DFT results

DFT-PBEsol run on AgAlS₂ (silver thioaluminate) [P-4m2], at 0.5 GPa finished: lowest optical phonon at the zone centre (negative if imaginary) = 64.07 cm⁻¹, mean electronic relative permittivity = 6.146, long-wavelength refractive index (mean over directions) = 2.479, birefringence (extraordinary less ordinary index) = 0.136 [experiment: AgAlS2 (chalcopyrite, I-42d) at ambient pressure: refractive index 2.3]
DFT-PBEsol run on Ta5Ru [C2/m], -1.5% uniaxial strain along [010] finished: lowest optical phonon at the zone centre (negative if imaginary) = 119.8 cm⁻¹
PET-MAD-S 1.6 (machine-learned potential) run on SrMgZnGa₂ [I-4m2], +1.5% biaxial strain in the (110) plane finished: lowest optical phonon at the zone centre (negative if imaginary) = 90.97 cm⁻¹
DFT (r2SCAN) run on Sr₆Ca₂N₄Se [R3m] finished: lowest optical phonon at the zone centre (negative if imaginary) = 59.00 cm⁻¹
DFT-PBEsol run on In2GaAl2As5 [R3m], at 1 GPa finished: lowest optical phonon at the zone centre (negative if imaginary) = 33.74 cm⁻¹
HSEsol run on SiC (carborundum) [P3m1] finished: lowest optical phonon at the zone centre (negative if imaginary) = 170.8 cm⁻¹
SevenNet-l3i5 (machine-learned potential) run on Al₆GaSb₃As₄ [R3m] finished: lowest optical phonon at the zone centre (negative if imaginary) = 29.79 cm⁻¹
DFT (r2SCAN) run on Ba₂SrNb₂O₈ [R-3m], on the lattice of Ba2SrV2O8 finished: lowest optical phonon at the zone centre (negative if imaginary) = -98.66 cm⁻¹, mean electronic relative permittivity = 3.729, long-wavelength refractive index (mean over directions) = 1.931, birefringence (extraordinary less ordinary index) = 0.044